Computed values

## iridium germanide IrGe₄ in P3₁21, substitutional magnesium impurity at the germanium site (site 2 of 3), on 1 of 24 sublattice sites
r²SCAN results
lattice constant a: 6.234 Å
lattice constant c: 7.850 Å
mean distance from the doped site to its 4 nearest neighbours: 2.703 Å
change in volume per atom: 0.810 %

## intermetallic Ta₆WMo₅ (001) surface in Immm, 20.3 Å thick
rev-vdW-DF2 results
remark: doubtful: it includes the strain energy of another functional's geometry
surface energy: 3.0 J/m²

## Ba₄Ge₂O in P2₁/m, substitutional aluminum impurity at the germanium site (site 1 of 2), on 1 of 8 sublattice sites
HSE06 results
substitution energy: 1.1 eV

## MoKPO₅Cl (100) surface in P4/nmm, 12.9 Å thick
rMS-RPBEl results
electron affinity: 4.0 eV

## TiAu2 in I4/mmm, Rh substituting for Au, 1 in 18
BEEF-vdW results
density of states within about 0.4 eV of the Fermi level: 0.658 states/eV per atom
spin polarisation near the Fermi level: 15.23 %
net spin moment of the cell: 1.908 μB
largest spin moment on one atom: 0.413 μB

## D022 TiAl3 in I4/mmm
vdW-DF3-opt1 results
density of states within about 0.4 eV of the Fermi level: 0.462 states/eV per atom

## ordered Sn₀.₅Ge₀.₅Se₀.₁₂₅S₀.₁₂₅Te₀.₇₅ in Cm
HSE06 results
calculated band gap: 0.8 eV

## intermetallic Rh₃CuAl₂ in P4/mmm, substitutional tin impurity at the aluminum site, on 1 of 8 sublattice sites
HSE06 results
density of states within about 0.4 eV of the Fermi level: 0.308 states/eV per atom

## intermetallic Sc₃ZrPd₁₂ in P4/mmm, neutral missing palladium atom (site 4 of 5), 32-atom cell, μi = μi(pure element)
r²SCAN results
formation energy: 1.7 eV

## intermetallic Fe₈Pt in I4/mmm
HISS results
net magnetic moment: 2.6 μB per atom

## intermetallic Mg₇Sc in I4/mmm, neutral missing scandium atom, 72-site supercell, μ_Mg at the Mg-rich limit
vdW-DF2 results
remark: doubtful: it includes the strain energy of another functional's geometry
formation energy: 0.8 eV

## copper tin telluride Cu₂SnTe₃ in Cm, substitutional sulfur impurity at the tellurium site (next to 3 Cu and 1 Sn), on 1 of 15 sublattice sites
vdW-DF-cx results
density of states within about 0.4 eV of the Fermi level: 0.233 states/eV per atom